DFT results

## non-crystalline In–Ga–Zn oxide with [In]:[Ga]:[Zn] = 2:1:2, O atom (bonded to 2 In and 2 Zn; 3.11 Å from the defect) at an O vacancy (charge 0; the missing O was bonded to 2 In and 2 Zn; nearest metals Zn at 1.8 Å, In at 1.9 Å, Zn at 2.2 Å, In at 2.5 Å and In at 2.9 Å)
HSE06 on r2SCAN geometries results
remark: such values missed their lab check; a learned potential made the glass; it may ionize in a larger cell
¹⁷O NMR quadrupolar coupling parameter C_Q: -2.49 MHz

## non-crystalline In–Ga–Zn oxide with [In]:[Ga]:[Zn] = 1:3:2, O atom (bonded to 1 In and 2 Ga at 1.82 to 2.15 Å), non-defective cell, melt-quench realization 5
HSE06 on r2SCAN geometries results
remark: such values missed their lab check; a learned potential made the glass
¹⁷O NMR quadrupolar coupling parameter C_Q: 5.71 MHz

## non-crystalline In–Ga–Zn oxide with [In]:[Ga]:[Zn] = 4:2:3, O atom (bonded to 1 In, 1 Ga and 1 Zn; 1.50 Å from the defect) at an O vacancy holding two H (charge +2; as one H on metal and a hydroxyl; the missing O was bonded to 2 In and 2 Ga; nearest metals Ga at 1.8 Å, Ga at 2.2 Å, In at 2.4 Å, In at 2.5 Å and Zn at 3.5 Å)
DFT (r2SCAN) results
remark: such values missed their lab check; a learned potential made the glass
¹⁷O NMR quadrupolar coupling parameter C_Q: 3.92 MHz
η_Q: 0.56

## non-crystalline In–Ga–Zn oxide with [In]:[Ga]:[Zn] = 1:1:4, O atom (bonded to 1 In and 3 Zn; 3.59 Å from the defect) at an O vacancy holding two H (charge +2; as one H on metal and a hydroxyl; the missing O was bonded to 1 In and 3 Zn; nearest metals Zn at 1.9 Å, Zn at 2.0 Å, Zn at 2.4 Å, In at 2.6 Å and Ga at 3.1 Å)
LAK on r2SCAN geometries results
remark: such values missed their lab check; a learned potential made the glass
¹⁷O NMR quadrupolar coupling parameter C_Q: -1.81 MHz

## a-InGaZnO4 (low density, 5.24 g/cc), O atom (bonded to 2 Ga and 1 Zn; 3.40 Å from the defect) at interstitial H (charge -1; as a hydroxyl; nearest metals Ga at 2.4 Å, Zn at 2.5 Å, Ga at 3.1 Å, Ga at 3.6 Å and Zn at 3.6 Å)
DFT (r2SCAN) results
remark: such values missed their lab check; a learned potential made the glass; it may ionize in a larger cell; metals trap two of the electrons, and in HSE06 such forms are almost never as stable as charge +1; includes a lasting rearrangement of the glass
¹⁷O NMR quadrupolar coupling parameter C_Q: 5.26 MHz
η_Q: 0.43

## non-crystalline In–Ga–Zn oxide with [In]:[Ga]:[Zn] = 5:1:6, O atom (bonded to 2 In and 1 Zn; 2.91 Å from the defect) at an O vacancy (charge 0; the missing O was bonded to 2 In and 2 Zn; nearest metals Zn at 2.1 Å, In at 2.3 Å, Zn at 2.3 Å, In at 2.5 Å and Zn at 2.9 Å)
HSE06 on r2SCAN geometries results
remark: such values missed their lab check; a learned potential made the glass; it may ionize in a larger cell
¹⁷O NMR quadrupolar coupling parameter C_Q: 3.75 MHz

## amorphous GaZnO_x (Ga/Zn = 5/1), O atom (bonded to 3 Ga; 3.75 Å from the defect) at interstitial H (charge +1; as a hydroxyl; nearest metals Ga at 2.5 Å, Zn at 2.6 Å, Ga at 2.8 Å, Ga at 3.4 Å and Zn at 3.5 Å)
LAK on r2SCAN geometries results
remark: such values missed their lab check; a learned potential made the glass; includes a lasting rearrangement of the glass
¹⁷O NMR quadrupolar coupling parameter C_Q: 5.01 MHz

## non-crystalline In–Ga–Zn oxide with [In]:[Ga]:[Zn] = 1:2:1, O atom (bonded to 3 In and 1 Zn; 2.69 Å from the defect) at interstitial H (charge -1; as a hydroxyl; nearest metals Ga at 2.3 Å, In at 2.5 Å, Ga at 2.6 Å, In at 2.8 Å and Ga at 2.9 Å)
DFT (r2SCAN) results
remark: such values missed their lab check; a learned potential made the glass; it may ionize in a larger cell; metals trap two of the electrons, and in HSE06 such forms are almost never as stable as charge +1; includes a lasting rearrangement of the glass
¹⁷O NMR quadrupolar coupling parameter C_Q: 2.37 MHz
η_Q: 0.73

## amorphous InGaO_x (In/Ga = 2/1), O atom (bonded to 1 In and 2 Ga; 2.46 Å from the defect) at interstitial H (charge -1; as H on metal; nearest metals Ga at 1.5 Å, Ga at 2.6 Å, Ga at 2.9 Å, In at 2.9 Å and In at 3.3 Å)
LAK on r2SCAN geometries results
remark: such values missed their lab check; a learned potential made the glass; usually not the lowest form at this charge; includes a lasting rearrangement of the glass
¹⁷O NMR quadrupolar coupling parameter C_Q: 5.53 MHz

## non-crystalline In–Ga–Zn oxide with [In]:[Ga]:[Zn] = 5:1:3, O atom (bonded to 2 In and 2 Zn; 2.76 Å from the defect) at an O vacancy holding one H (charge +1; as H on metal; the missing O was bonded to 1 Ga and 2 Zn; nearest metals Ga at 1.8 Å, Zn at 2.0 Å, Zn at 2.3 Å, Zn at 2.9 Å and Zn at 3.2 Å)
DFT (r2SCAN) results
remark: such values missed their lab check; a learned potential made the glass; the sign means little, as η is near 1
¹⁷O NMR quadrupolar coupling parameter C_Q: -1.46 MHz
η_Q: 0.94

## non-crystalline In–Ga–Zn oxide with [In]:[Ga]:[Zn] = 1:1:2, O atom (bonded to 3 In and 1 Zn; 3.48 Å from the defect) at interstitial H (charge -1; as H on metal; nearest metals Ga at 1.6 Å, Zn at 1.9 Å, Zn at 2.3 Å, In at 3.0 Å and Zn at 3.2 Å)
LAK on r2SCAN geometries results
remark: such values missed their lab check; a learned potential made the glass; usually not the lowest form at this charge; includes a lasting rearrangement of the glass
¹⁷O NMR quadrupolar coupling parameter C_Q: -1.30 MHz

## Ga2O3 in the amorphous phase, O atom (bonded to 3 Ga; 3.43 Å from the defect) at interstitial H (charge +1; as a hydroxyl; nearest metals Ga at 2.4 Å, Ga at 2.5 Å, Ga at 3.0 Å, Ga at 3.3 Å and Ga at 3.4 Å)
HSE06 on r2SCAN geometries results
remark: such values missed their lab check; a learned potential made the glass
¹⁷O NMR quadrupolar coupling parameter C_Q: 6.31 MHz

## non-crystalline In–Ga–Zn oxide with [In]:[Ga]:[Zn] = 4:1:1, O atom (neighbours Ga at 1.81 Å (which has 4 O), In at 2.13 Å (6 O), In at 2.18 Å (4 O); 2.62 Å from the defect) at an O vacancy holding one H (charge +1; as H on metal; the missing O was bonded to 3 In and 1 Ga; nearest metals In at 2.1 Å, Ga at 2.2 Å, In at 2.3 Å, In at 2.7 Å and Zn at 3.0 Å)
HSE06 on r2SCAN geometries results
remark: such values missed their lab check; a learned potential made the glass
¹⁷O NMR quadrupolar coupling parameter C_Q: 5.65 MHz
η_Q: 0.27

## non-crystalline In–Ga–Zn oxide with [In]:[Ga]:[Zn] = 1:3:6, O atom (of a hydroxyl; neighbours Zn at 1.94 Å (which has 4 O), Zn at 2.03 Å (5 O), Zn at 2.07 Å (4 O); H at 1.020 Å; 1.02 Å from the defect) at interstitial H (charge +1; as a hydroxyl; nearest metals Zn at 2.2 Å, Zn at 2.4 Å, Zn at 2.4 Å, Ga at 2.6 Å and Zn at 2.8 Å)
LAK on r2SCAN geometries results
remark: such values missed their lab check; a learned potential made the glass; includes a lasting rearrangement of the glass
¹⁷O NMR quadrupolar coupling parameter C_Q: -3.03 MHz
η_Q: 0.39

## non-crystalline In–Ga–Zn oxide with [In]:[Ga]:[Zn] = 3:1:2, O atom (bonded to 1 In, 1 Ga and 2 Zn; 3.51 Å from the defect) at interstitial H (charge +1; as a hydroxyl; nearest metals Zn at 2.3 Å, Zn at 2.4 Å, In at 2.6 Å, In at 2.6 Å and In at 2.8 Å)
DFT (r2SCAN) results
remark: such values missed their lab check; a learned potential made the glass
¹⁷O NMR quadrupolar coupling parameter C_Q: -2.41 MHz
η_Q: 0.53

## non-crystalline In–Ga–Zn oxide with [In]:[Ga]:[Zn] = 10:1:1, O atom (bonded to 3 In and 1 Zn; 1.88 Å from the defect) at an O vacancy (charge +2; the missing O was bonded to 2 In, 1 Ga and 1 Zn; nearest metals Zn at 1.9 Å, In at 2.3 Å, In at 2.5 Å, Ga at 2.5 Å and Ga at 3.6 Å)
DFT (r2SCAN) results
remark: such values missed their lab check; a learned potential made the glass
¹⁷O NMR quadrupolar coupling parameter C_Q: -3.15 MHz
η_Q: 0.71

## amorphous InZnO_x (In/Zn = 1/1), O atom (bonded to 4 In; 2.75 Å from the defect) at interstitial H (charge -1; as H on metal; nearest metals In at 1.8 Å, Zn at 1.9 Å, In at 2.5 Å, In at 2.8 Å and Zn at 2.8 Å)
HSE06 on r2SCAN geometries results
remark: such values missed their lab check; a learned potential made the glass; usually not the lowest form at this charge
¹⁷O NMR quadrupolar coupling parameter C_Q: -2.38 MHz

## non-crystalline In–Ga–Zn oxide with [In]:[Ga]:[Zn] = 1:4:1, O atom (bonded to 2 Ga and 1 Zn at 1.84 to 1.96 Å), non-defective cell, melt-quench realization 1
r2SCAN with semicore states results
remark: such values missed their lab check; a learned potential made the glass
¹⁷O NMR quadrupolar coupling parameter C_Q: 6.57 MHz

## non-crystalline In–Ga–Zn oxide with [In]:[Ga]:[Zn] = 2:3:1, O atom (bonded to 2 In and 1 Ga; to 3 In and 1 Ga without the defect; 2.12 Å from the defect) at an O vacancy holding two H (charge +2; as one H on metal and a hydroxyl; the missing O was bonded to 1 In and 2 Ga; nearest metals Ga at 2.0 Å, In at 2.0 Å, Ga at 2.5 Å, Zn at 3.5 Å and Ga at 3.5 Å)
HSE06 on r2SCAN geometries results
remark: such values missed their lab check; a learned potential made the glass; the sign means little, as η is near 1
¹⁷O NMR quadrupolar coupling parameter C_Q: 4.94 MHz

## amorphous GaZnO_x (Ga/Zn = 1/1), O atom (bonded to 3 Ga at 1.86 to 1.93 Å), non-defective cell, melt-quench realization 2
r2SCAN with semicore states results
remark: such values missed their lab check; a learned potential made the glass
¹⁷O NMR quadrupolar coupling parameter C_Q: 5.28 MHz

## non-crystalline In–Ga–Zn oxide with [In]:[Ga]:[Zn] = 2:1:1, O atom (bonded to 2 In and 1 Zn; 2.89 Å from the defect) at an O vacancy holding one H (charge -1; as H on metal; the missing O was bonded to 2 Ga and 1 Zn; nearest metals Ga at 1.7 Å, Ga at 1.9 Å, Zn at 2.4 Å, Ga at 2.6 Å and Ga at 3.7 Å)
HSE06 on r2SCAN geometries results
remark: such values missed their lab check; a learned potential made the glass; the structure isn't a minimum in HSE06; metals trap two of the electrons, and in HSE06 such forms are almost never as stable as charge +1
¹⁷O NMR quadrupolar coupling parameter C_Q: 5.12 MHz

## non-crystalline In–Ga–Zn oxide with [In]:[Ga]:[Zn] = 3:1:1, O atom (bonded to 4 In; 3.54 Å from the defect) at an O vacancy holding two H (charge 0; as two H on metals; the missing O was bonded to 3 In; nearest metals In at 2.0 Å, In at 2.2 Å, In at 2.5 Å, Zn at 2.6 Å and In at 3.6 Å)
LAK on r2SCAN geometries results
remark: such values missed their lab check; a learned potential made the glass; the sign means little, as η is near 1
¹⁷O NMR quadrupolar coupling parameter C_Q: -2.33 MHz

## non-crystalline In–Ga–Zn oxide with [In]:[Ga]:[Zn] = 3:2:1, O atom (bonded to 3 In; 3.24 Å from the defect) at interstitial H (charge -1; as H on metal; nearest metals In at 1.7 Å, Zn at 2.8 Å, In at 3.1 Å, Ga at 3.2 Å and Ga at 3.2 Å)
DFT (r2SCAN) results
remark: such values missed their lab check; a learned potential made the glass; usually not the lowest form at this charge
¹⁷O NMR quadrupolar coupling parameter C_Q: 4.88 MHz
η_Q: 0.50

## amorphous InGaO_x (In/Ga = 1/1), O atom (bonded to 2 In and 1 Ga; 3.00 Å from the defect) at interstitial H (charge -1; as H on metal; nearest metals Ga at 1.7 Å, In at 2.0 Å, Ga at 2.7 Å, In at 3.3 Å and In at 3.3 Å)
HSE06 on r2SCAN geometries results
remark: such values missed their lab check; a learned potential made the glass; usually not the lowest form at this charge
¹⁷O NMR quadrupolar coupling parameter C_Q: 3.47 MHz